Calculated properties

[Co(C₃H₅O₃)(H₂O)₅]+ in water, octahedral, quartet, ligand bound by 1 carboxyl O, protonated at alcohol O; ligand, in any protonation state: L-lactate; ωB97M-V/SMD//B3LYP-D4 with no outer waters; ligand carboxyl O–Co Wiberg bond order 0.19; lowest Co–H2O bond order (Wiberg) 0.15; highest WBI among the Co–H2O bonds 0.17
substrate-free Hf₀.₅Zr₀.₅O₂ film 8 cation layers thick, cut parallel to the (100) plane of the tetragonal P42/nmc crystal, uncapped, strained -1.5% along both in-plane axes, Hf and Zr each occupying every other cation plane, face indexed on a 3.6 × 3.6 × 5.2 Å lattice; r²SCAN+rVV10 (remark: not checked against measurements; the film left that phase as it relaxed, and what it became depends on the search); half the slab's total excess 2D stress along the 5.10 Å lattice vector (tensile positive) -7.13 N/m; half the slab's total excess 2D stress perpendicular to the 5.10 Å lattice vector (tensile positive) 9.82 N/m; abs. excess shear stress (per face, along the 5.10 Å cell axis) 0.07 N/m
cation–anion codoped Pca2₁ Hf₀.₅Zr₀.₅O₂ (Al on 3.12% of cation sites, F on 1.56% of anion sites), zero stress, single Zr₁₆Hf₁₅AlO₆₃F SQS, homogeneous polarization switching via the tetragonal phase; DFT (PBEsol) (remark: the same calculation in r2SCAN+rVV10 missed its lab check; real films switch at far lower fields); forward-switching intrinsic Ec, from the steepest gradient of the energy–polarization path 12.8 MV/cm; intrinsic Ec from the steepest slope of the path (backward) 15.5 MV/cm
glassy InGaZnO₄, O atom (bonded to 2 In and 1 Ga; 2.49 Å from the defect) at interstitial H (charge -1; as H on metal; nearest metals Ga at 1.6 Å, In at 2.1 Å, In at 2.7 Å, Zn at 3.3 Å and In at 3.4 Å); HSE06 on r²SCAN geometries (remark: such values missed their lab check; a learned potential made the glass; usually not the lowest form at this charge); C_Q (e²qQ/h) of ¹⁷O 5.05 MHz